Calculated properties

compound	space group	functional	conduction-band effective mass [m_e]
KBiZr$_{2}$O$_{6}$	P4/mmm, No. 123	r2SCAN	0.47